First-principles data

formula  symmetry  system  functional  remark  mean density of states in a window of roughly ±0.4 eV centred on EF [states/eV per atom]
Al4Cu2CoIr  Cmm2, no. 35  neutral antisite iridium on the copper sublattice, 32-atom host supercell  DFT-PBE  doubtful  0.210